Calculated properties

| Compound | Symmetry | System | Theory | Remark | Result |
|---|---|---|---|---|---|
| ScPt2Zn | I4/mmm | - | GGA-PBEsol | - | density of states N(E) averaged over approximately EF ± 0.4 eV 0.309 states/eV per atom |
| Sr2CoPtO6 | - | (100) film, about 8 Å thick, with S for the outermost O | HSE | - | magnetic moment per atom 0.30 Bohr magnetons per atom |
| Cu2ZnGaTe4 | I-42m | Fe substituting for Zn, 1 in 4 | r²SCAN | - | density of states N(E) averaged over approximately EF ± 0.4 eV 0.421 states/eV per atom; spin polarisation in the vicinity of the Fermi level 5.96 %; total spin moment per cell 3.655 Bohr magnetons; maximum local spin moment 3.507 Bohr magnetons |
| tetragonal ZrTi4Co(110) | P4/mmm, No. 123 | film thickness 8.3 Å | r²SCAN | doubtful | magnetic moment per atom 0.00 Bohr magnetons per atom |
| orthorhombic Zr2MoGe6 | C222, No. 21 | - | r²SCAN | - | heat of formation -0.37 eV atom⁻¹ |
| tetragonal CaZn2Si2(100) | I4/mmm, No. 139 | film thickness 4.2 Å | GGA-PBEsol | - | surface energy per unit area 1.02 J/m² |
| tetragonal NpOS | P4/nmm, No. 129 | - | AM05+U | - | maximum local spin moment 3.260 Bohr magnetons |
| orthorhombic Cu9Al2In | Immm, No. 71 | - | PET-OMat-S (machine-learned potential) | - | heat of formation -0.10 eV atom⁻¹ |
| orthorhombic Sr2MgBiP | Cmc21, No. 36 | - | DFT-LDA | doubtful: it includes the strain energy of another functional's geometry | alloy formation enthalpy from the Cmc21 parent compounds Sr2MgBi2 and Sr2MgP2 6.801 meV atom⁻¹ |
| orthorhombic ordered Ga0.6Al0.4P(100) | Imm2, No. 44 | film thickness 3.9 Å | HSE | - | electron affinity χ 3.46 eV |
| TbRh2Ge2 | I4/mmm | (100) surface, 8.2 Å film | LDA+U | - | density of states N(E) averaged over approximately EF ± 0.2 eV 0.595 states/eV per atom; spin polarisation in the vicinity of the Fermi level 7.20 %; maximum local spin moment 5.969 Bohr magnetons |
| V2AlC MAX phase | P63/mmc | Mg substituting for V, 1 in 16 | GGA-PBEsol | - | density of states N(E) averaged over approximately EF ± 0.4 eV 0.522 states/eV per atom |
| monoclinic HfSi2 | C2/c, No. 15 | Pb_Si center (next to 6 Hf and 2 Si), site fraction 1/20 | HSE12s | - | density of states N(E) averaged over approximately EF ± 0.4 eV 0.235 states/eV per atom |
| triclinic ordered AgTlS1.5Te0.5 | P1, No. 1 | - | r²SCAN | - | average volume per atom 27.8 Å³ per atom |
| Sc3Sb2Te | P63/mmc | neutral Te vacancy, 48-atom cell, from the pure elements | GGA-PBEsol | - | E_f 4.07 eV |
| monoclinic ordered Cs0.5K0.5NaTe | C2/m, No. 12 | Pb_Na center, site fraction 1/8 | DFT-LDA | - | total spin moment per cell 1 Bohr magnetons; maximum local spin moment 0.178 Bohr magnetons |
| A15 Nb3Al | Pm-3n, No. 223 | Pb_Nb center, site fraction 1/24 | HSE | - | substitution energy 0.06 eV |
| hexagonal MoFeGa | P-62m, No. 189 | - | DFT-LDA | doubtful: the average over energy may be far from the value at the Fermi level itself, and can even change the other way | density of states N(E) averaged over approximately EF ± 0.4 eV 0.574 states/eV per atom |
| orthorhombic La3Ga3Al8 | Immm, No. 71 | Si_Ga center (10-fold site), site fraction 1/9 | MACE-MPA-0 (machine-learned potential) | - | substitution energy 0.29 eV |
| La3IrAu | Cmcm | neutral Ir vacancy, 30-atom cell | optB88-vdW | - | density of states N(E) averaged over approximately EF ± 0.4 eV 1.127 states/eV per atom |
| trigonal YbZn2As2 | P-3m1, No. 164 | neutral V_As center, relative to the pure elements, supercell of 30 atoms | rSCAN | doubtful: it includes the strain energy of another functional's geometry | E_f 3.83 eV |
| ZnCN2 | I-42d | (110) surface, 9.3 Å film | HSE | - | surface energy per unit area 0.34 J/m² |
| orthorhombic Ca4Al3Si | Pmm2, No. 25 | neutral V_Ca center (next to 3 Al and 4 Si), cell size N_atoms = 32 | r²SCAN | - | average outward relaxation of the first-neighbor shell around the defect 0.021 Å; max. displacement of host atoms 0.198 Å |
| monoclinic Ba2PtAs2 | C2/m, No. 12 | - | WC | doubtful: it includes the strain energy of another functional's geometry | heat of formation -1.07 eV atom⁻¹ |